Simulation summary

formula  space group  case  functional  remark  result
Bi2Te3  R-3m  2D sheet, 1 ML  PBE+D3(BJ)  -  E_f -0.14 eV atom⁻¹
ScTaC2  R-3m  -  PBEsol  -  mean density of states in a window of roughly ±0.2 eV centred on E_F 0.147 states/eV per atom
BiSbTe3  -  neutral Te on the Bi site (TeBi) in a sheet, periodic cell with 35 atoms  PBE  -  WF 4.24 eV
thenardite (Na2SO4)  Fddd  (001) surface, 12.3 Å film  PBEsol  -  average nearest-neighbor distance ⟨d_NN⟩ 1.729 Å; film thickness (nucleus to nucleus) 10.97 Å; shortest interatomic distance d_min 1.484 Å
high-temperature clinoenstatite (MgSiO3)  C2/c  (001) surface, 9.9 Å film  HSE06@PBE  -  ionisation energy 7.55 eV
V2N  I41/amd  -  PBE  -  mean density of states in a window of roughly ±0.2 eV centred on E_F 0.883 states/eV per atom
AuRbI2Br  P-1  -  MS2  doubtful: it includes the strain energy of another functional's geometry  E_f -0.85 eV atom⁻¹
Mg4ZnO5  Immm  (001) surface, 14.8 Å film  rigid-ion Morse (force field)  -  E_surf 2.04 J m⁻²